| formula | space group | case | theory | result |
|---|---|---|---|---|
| ordered Mg0.25Zn0.75O | Pm, No. 6 | at 8 GPa | DFT (PBE) | longest distance from O to its first shell of neighbours 1.984 Å; change in volume -5.479 % |
| ordered Hf0.5Ti0.5O2 | C2/m, No. 12 | - | DFT (PBE) | longest distance from O to its first shell of neighbours 2.129 Å |
| Hf2NbVO8 (hafnium niobium vanadium oxide) | Cmm2, No. 35 | -1% uniaxial strain along [100] | DFT (PBEsol) | longest distance from O to its first shell of neighbours 2.115 Å; mean transverse strain 0.155 % |
| SnWO5 (tin tungsten oxide) | Pmm2, No. 25 | at 4 GPa | DFT (r2SCAN) | longest distance from O to its first shell of neighbours 2.120 Å; change in volume -2.170 % |
| AlOCl | Pmmn, No. 59 | +2% uniaxial strain along [100] | PBE+D3(BJ) | longest distance from O to its first shell of neighbours 2.019 Å; mean transverse strain -0.486 % |
| LiGaSiO4 | C2/m | at 12 GPa | DFT (PBEsol) | longest distance from O to its first shell of neighbours 1.677 Å; change in volume -7.159 % |
| SnHf2SiO8 | P-1, No. 2 | +0.5% biaxial strain in the (010) plane | DFT (PBEsol) | longest distance from O to its first shell of neighbours 2.119 Å; strain normal to the (010) plane -0.386 % |
| GeSi3O8 | Cmmm | +1.6% biaxial strain in the (001) plane | DFT (PBEsol) | longest distance from O to its first shell of neighbours 1.935 Å; strain normal to the (001) plane -0.820 % |
| monoclinic HfO2 | P21/c | -0.75% biaxial strain in the (001) plane | DFT (r2SCAN) | longest distance from O to its first shell of neighbours 2.247 Å; strain normal to the (001) plane 0.754 % |
| ordered Zr0.75Hf0.25O2 | Amm2, No. 38 | +0.75% biaxial strain in the (001) plane | DFT (PBEsol) | longest distance from O to its first shell of neighbours 2.086 Å; strain normal to the (001) plane -0.313 % |
| Pb2HfTiO6 (lead hafnium titanium oxide) | Pmm2, No. 25 | -2% biaxial strain in the (001) plane | DFT (PBE) | longest distance from O to its first shell of neighbours 2.080 Å; strain normal to the (001) plane 5.496 % |
| wolframite-type ScTaO4 | P2/c | -1.5% uniaxial strain along [001] | DFT (r2SCAN) | longest distance from O to its first shell of neighbours 2.188 Å; mean transverse strain 0.467 % |
| HfGe2SiO8 | Pmmm, No. 47 | +1% uniaxial strain along [001] | DFT (PBEsol) | longest distance from O to its first shell of neighbours 2.043 Å; mean transverse strain -0.082 % |
| GeSiN2O | Cc, No. 9 | -3% biaxial strain in the (001) plane | DFT (PBE) | longest distance from O to its first shell of neighbours 1.768 Å; strain normal to the (001) plane 0.526 % |
| LiBiTeO6 | Imma | +1% biaxial strain in the (001) plane | DFT (r2SCAN) | longest distance from O to its first shell of neighbours 2.104 Å; strain normal to the (001) plane -0.755 % |
| NbTaTl2S5O | Pmmm, No. 47 | at 2 GPa | DFT (PBEsol) | longest distance from O to its first shell of neighbours 2.202 Å; change in volume -1.933 % |
| Ba2ZrTiO6 | Pmm2 | -0.8% uniaxial strain along [100] | DFT (PBEsol) | longest distance from O to its first shell of neighbours 2.123 Å; mean transverse strain 0.202 % |
| Ti2HfO5 (titanium hafnium oxide) | Cm, No. 8 | -2.4% biaxial strain in the (001) plane | DFT (PBEsol) | longest distance from O to its first shell of neighbours 2.236 Å; strain normal to the (001) plane 1.892 % |
| ordered Cd0.5Zn0.5O | Cm, No. 8 | -4.5% biaxial strain in the (001) plane | DFT (r2SCAN) | longest distance from O to its first shell of neighbours 2.209 Å; strain normal to the (001) plane 5.390 % |
| LiTi3O4 (lithium titanium oxide) | Cmmm, No. 65 | at 5 GPa | DFT (r2SCAN) | longest distance from O to its first shell of neighbours 2.141 Å; change in volume -2.271 % |
| Bi2Al4O9 (bismuth aluminum oxide) | Pbam, No. 55 | - | DFT (PBEsol) | longest distance from O to its first shell of neighbours 2.165 Å |
| Ta2O5 | Cmmm | +0.5% biaxial strain in the (100) plane | DFT (r2SCAN) | longest distance from O to its first shell of neighbours 2.218 Å; strain normal to the (100) plane -0.346 % |
| MgSnO2 (magnesium tin oxide) | Imma, No. 74 | +1.5% uniaxial strain along [010] | PBE+D3(BJ) | longest distance from O to its first shell of neighbours 2.230 Å; mean transverse strain -0.439 % |
| Cd2Mn3O8 (cadmium manganese oxide) | C2/m, No. 12 | +3% biaxial strain in the (010) plane | DFT (LDA) | longest distance from O to its first shell of neighbours 1.947 Å; strain normal to the (010) plane -2.082 % |
| Y3TaO7 | Cmcm | - | DFT (PBEsol) | longest distance from O to its first shell of neighbours 2.347 Å |
| SnHfGe2O8 | Cmm2, No. 35 | +1.2% biaxial strain in the (010) plane | DFT (PBEsol) | longest distance from O to its first shell of neighbours 2.095 Å; strain normal to the (010) plane -0.359 % |
| Pb3Zr2TiO9 (lead zirconium titanium oxide) | Pm, No. 6 | -2% biaxial strain in the (001) plane | DFT (PBEsol) | longest distance from O to its first shell of neighbours 2.306 Å; strain normal to the (001) plane 2.922 % |
| ScPb2NbO6 (scandium lead niobium oxide) | Pmm2, No. 25 | +1% uniaxial strain along [010] | DFT (r2SCAN) | longest distance from O to its first shell of neighbours 2.257 Å; mean transverse strain -0.355 % |
| TaNb2WO8 | P-1 | -2% uniaxial strain along [010] | DFT (r2SCAN) | longest distance from O to its first shell of neighbours 2.098 Å; mean transverse strain 0.517 % |
| Zn2As2O7 | C2/m | +1% uniaxial strain along [010] | DFT (r2SCAN) | longest distance from O to its first shell of neighbours 1.716 Å; mean transverse strain -0.355 % |
| Ga3AlO6 | Cm | -0.5% biaxial strain in the (100) plane | DFT (PBE) | longest distance from O to its first shell of neighbours 2.090 Å; strain normal to the (100) plane 0.569 % |
| SrRuO3 | Pnma | -3% uniaxial strain along [001] | DFT (PBEsol) | longest distance from O to its first shell of neighbours 1.991 Å; mean transverse strain 1.184 % |